First-principles data

* HCl(ads) → Cl(ads) + H(ads) on Mo(110) at 5.3 nm⁻² C precoverage, 1.12 nm² cell: rev-vdW-DF2 (remark: not checked against measurements; an adsorbed state may be short-lived; the surface itself rearranges; the layer rearranges into a lower form than its reference; the layer has a lower arrangement that the search missed) reaction energy for separately adsorbed reactants and products -2.54 eV
* In-Ga-Zn oxide (amorphous, 1:4:1 metal atomic ratio), O atom (bonded to 1 Ga and 3 Zn at 1.89 to 2.12 Å), defect-free, quenched sample 1: HSE06 on r2SCAN geometries (remark: such values missed their lab check; a learned potential made the glass) electric quadrupole coupling constant C_Q of the O-17 nucleus -1.96 MHz
* F on O's site in amorphous In-Ga-Zn oxide (In:Ga:Zn = 4:1:1), at an O site originally bonded to In at 2.11 Å, In at 2.11 Å, In at 2.11 Å, Fermi level at the conduction band minimum, against ½F2 and ½O2: HISS (remark: a learned potential made the glass; not checked against measurements; one site in one model; may include the glass's own relaxation; in a larger cell the conduction band may take its electrons) E_form, charge state -1 0.67 eV
* bilayer of WSSe (S-W-Se from the bottom) on MoSSe (Se-Mo-S from the bottom) in AbA BcB stacking, sites lettered from the bottom, anions in capitals, strained to a common lattice: r2SCAN+rVV10 (remark: not checked against measurements) perpendicular distance between facing atomic planes of neighbouring layers 3.089 angstrom, dipole potential step (upper vacuum relative to lower vacuum) -52.8 mV, rigid-layer shear mode frequency 17.1 cm-1, rigid-layer breathing mode frequency 29.6 cm-1, electron transfer from the bottom layer to the top layer 0.93 ×10¹² cm⁻²
* elemental silicon (Si), Ag at a substitutional site, in its lowest form at each charge: DD-r2SCAN (remark: the spin is unsure) charge-state transition level (0/+) referenced to the VBM 0.27 eV, pressure coefficient of ε(+1/0) − EV 0 meV/GPa, pressure coefficient of EC − ε(+1/0) -17 meV/GPa; vs experimental value: Si (Fd-3m): defect level above the valence band = 0.32 eV (for Ag, donor)
* D019 Ni₃Sn: r2SCAN + Boltzmann transport with electron-phonon scattering (remark: this method missed its lab check on Hall coefficients for a constant mean free path; so anisotropic that a polycrystal's value can lie far from the mean) ordinary low-field Hall coefficient RH for B ∥ a at 295 K (negative for electrons) -0.659 ×10⁻¹⁰ m³/C, ordinary part of the weak-field Hall coefficient at 295 K for H//c (RH < 0 if electron-like) 1.81 ×10⁻¹⁰ m³/C, direction-averaged initial slope dρ_H/dB of the ordinary Hall resistivity at 295 K (negative if electron-like) 0.163 ×10⁻¹⁰ m³/C
* elimination of a neutral F atom from gaseous CH₂FI⁻ (a loosely bound anionic complex) to form CH₂I⁻: ωB97M-V//ωB97X-D3(BJ) (remark: not checked against measurements) dissociation energy D_0 4.50 eV
* Si-terminated bare CoSi₂(111) surface (outermost trilayer Si-Co-Si), surface Si atom (bonded to 3 Co and 3 Si, and to Cl of the adsorbate; 0.1 Å below the adsorbate-free surface's top heavy atom; one of 3 alike) beside intact adsorbed BCl3, coverage 0.91 per nm²: r2SCAN on r2SCAN+rVV10 geometries (remark: at best metastable, as a reacted form is lower) Bader charge on Si in the ground state 0.83 e, final-state Bader charge of Si, including the core-hole charge -0.11 e
* m-hafnium(IV) oxide, C replacing O complexed with a H interstitial defect, charge +1, at a 3-fold site of O, C1 symmetry, local vibrational mode: the 3rd highest of 3, an asymmetric O-C-Hf stretch: DFT (r2SCAN) (remark: its lab check passed, but had no case like this; may lie within the host's longitudinal optical band) harmonic isotopic shift on replacing ¹⁶O with ¹⁸O at a site 1.53 Å from the defect's C -9.5 cm-1
* amorphous MoO3 with 4.1 OH per nm² (a model of molybdenum's native oxide), MoO2Cl2 adsorbed on a full inhibitor layer of (dimethylamino)trimethylsilane (bound by SiMe3(NMe2) + H* → SiC3H9* + C2H7N; 2.7 per nm²), 1.46 nm² cell, gas at 10 Pa: transition-state theory on HSE06-D3(BJ)//r2SCAN+rVV10 (remark: not checked against measurements; a surface atom is drawn up, over an unknown barrier; one patch of a glass that a learned potential made; with estimated vibrations) log10 of the equilibrium site occupancy (fraction of sites) by the intact molecule at 400 °C, neglecting reactions -10.8
* D022-TiGa₃ [I4/mmm, #139], (110) top surface, current along [1-11], single crystal with fully diffuse surfaces: r2SCAN + a Boltzmann size-effect model (remark: not checked against measurements; its bulk resistivity comes from a calculation that missed its lab check) thin-film resistivity at 295 K and 5 nm thickness 22.7 μΩ cm, thin-film resistivity at 295 K and 10 nm thickness 17.7 μΩ cm, thin-film resistivity at 295 K and 20 nm thickness 15.0 μΩ cm
* reaction Hhfac* → hfac* + H* on Rh(111), Hhfac: hexafluoroacetylacetone (enol), hfac: hexafluoroacetylacetonate: harmonic transition-state theory on optB88-vdW//rev-vdW-DF2 (remark: the same calculation in rev-vdW-DF2 missed its lab check on barriers) log10 k_fwd (s⁻¹) at 200 °C 5.5, log10 k_fwd (s⁻¹) at 300 °C 6.9, log10 k_fwd (s⁻¹) at 400 °C 7.9, log10 of the reverse rate constant in s⁻¹ at 300 °C, per site at unit coverages 5.0, log10 of the reaction probability per incident gas molecule at 300 °C 0.0